Computed values

[PBEsol on HSE06 geometries] diamond cubic Si (Fd-3m, cubic), hydrogen–gold defect pair (H_i–Au_Si), charge -1, spin 1/2, about C1 symmetry, nucleus: Au with 1 H at 1.62 Å and 4 Si at 2.39 to 2.45 Å, part of the defect, 2.45 Å from the atom with the most spin (remark: transition-metal guests' couplings missed their lab check; the orbital term is left out, and may be large): isotropic hyperfine parameter a for ¹⁹⁷Au = -8.90 MHz, axial hyperfine constant b of the ¹⁹⁷Au nucleus (where A∥ = a + 2b) = 15.1 MHz
[RPBE//rev-vdW-DF2] CF2CCHCCF/θ-CuAl2(001) (Al-terminated) (remark: the same calculation in rev-vdW-DF2 missed its lab check): E_ads (negative if bound) = -3.32 eV, formation energy relative to HF(g), CH4(g) and H2(g) = 9.92 eV
[DD-PBE0] N on O's site in amorphous In-Zn oxide (In:Zn = 1:3) (remark: a learned potential made the glass; not checked against measurements, and a related check on crystals missed): σ of ε(+1/-1) over sites = 0.32 eV, std. dev. among sites of the +1/-1 transition energy level w.r.t. the VBM = 0.34 eV
[r2SCAN+rVV10] Si0.5Ge0.5(100)-2×1 with 1 ML of H (one on every dimer atom), Cl atom (in Cl2Si; bonded to Si; one of 2 alike) of reacted SiCl2 (inserted into a surface Ge-Si bond), coverage 0.82 per nm² (remark: one random arrangement of the alloy; other products may be lower): r(Cl-Si) = 2.07 Å, height h above the top non-H atom of the adsorbate-free slab = 2.8 Å
[rev-vdW-DF2] trimethylgallium, Ga(CH3)3, on bare Ti(0001), coverage 0.84 per nm², intact (remark: the same calculation in r2SCAN+rVV10 missed its lab check; the program warned about an electronic state; at best metastable, as a reacted form is lower in r2SCAN+rVV10): adsorption energy E_ads (negative = exothermic) = -2.14 eV
[LAK + Boltzmann transport with a constant mean free path] Tl2PdSr (Cmcm, orthorhombic), r2SCAN structure, axes a < c < b (remark: the same calculation in r2SCAN missed its lab check): Hall carrier density at 295 K from the absolute value of the average Hall coefficient = 4.10 ×10²² cm⁻³, μ_Hall/ℓ (T = 295 K, MFP ℓ in nm) = 0.962 cm²/Vs
[DFT (LDA)] polar orthorhombic (Pca21) ZrO2 with Ba on 6.25% of the cation sites and compensating vacancies on 3.12% of the O sites, (111) film at -2% biaxial strain, one quasi-random Zr30Ba2O62 cell, single domain, axis 1 the long one and 3 along the polarization as counted from fluorite (remark: not checked against measurements): clamped-film piezoelectric coefficient d33,f along the film normal = -8.80 pm/V
[DFT (r2SCAN)] In at the coincidence interface of Cu(111) with Ta-terminated WC-type TaN(0001), one solute atom per 0.66 nm², matched at 4:3 surface cells, rotated by 30°, TaN strained by -0.6% and -0.6% (remark: not checked against measurements; an idealized interface, with no sites tried inside the TaN): segregation energy at the preferred site with respect to the substitutional position in bulk Cu (negative = exothermic) = -0.07 eV